formula, space group, system, theory, remark, result
IrGeP, "Pmn2₁, no. 31", -, PBEsol, -, bulk modulus 186 GPa
AlB3N4, P-43m, "neutral N vacancy, 64-atom cell", N12, -, net spin magnetic moment per cell 1 μB; maximum local spin moment 0.108 μB
AuAl intermetallic, "Pnma, no. 62", "(100) face, 15.5 Å thick", v2-sregTM, -, electronic density of states near the Fermi level (within about 0.2 eV) 0.285 states/eV per atom
hafnium titanium nitride (HfTiN), "P3m1, no. 156", "(11-20) face, 9.3 Å thick", PBEsol, -, electronic density of states near the Fermi level (within about 0.2 eV) 0.825 states/eV per atom
magnesium hafnium sulfide (MgHf₂S₄), "C2/m, no. 12", "(001) face, 5.5 Å thick", r2SCAN, -, workfunction 5.3 eV
Co7Ge3Si, P3m1, "Ni substituting for Co (next to 6 Co, 2 Ge and 3 Si), 1 in 21", r²SCAN+rVV10, doubtful, net spin magnetic moment per cell 17.76 μB
magnesium manganese iridium boride (Mg₂MnIr₅B₂), "P4/mbm, no. 127", -, r²SCAN+rVV10, not the ground state, electronic density of states near the Fermi level (within about 0.4 eV) 0.358 states/eV per atom; electron spin polarization in an energy window around E_F 23.34 %; maximum local spin moment 3.490 μB
LaRhGa intermetallic, "P4/nmm, no. 129", "Ge incorporated on the Ga sublattice, 1 out of 8", HSE06, -, electronic density of states near the Fermi level (within about 0.4 eV) 0.543 states/eV per atom
Ag₃Cu intermetallic, "P4/mmm, no. 123", "(110) face, 4.0 Å thick", WC, -, workfunction 4.4 eV
Sr₃Au₂Al₇ intermetallic, "C2/m, no. 12", -, r2SCAN, -, electronic density of states near the Fermi level (within about 0.4 eV) 0.394 states/eV per atom
barium ruthenium vanadium oxide (BaRuV₂O₈), "P-3m1, no. 164", -, PBEsol, -, electronic density of states near the Fermi level (within about 0.4 eV) 0.297 states/eV per atom; electron spin polarization in an energy window around E_F -63.24 %; maximum local spin moment 1.086 μB
MnIrCoAl intermetallic, "F-43m, no. 216", -, LDA, -, electronic density of states near the Fermi level (within about 0.4 eV) 0.653 states/eV per atom; electron spin polarization in an energy window around E_F 75.80 %; maximum local spin moment 2.804 μB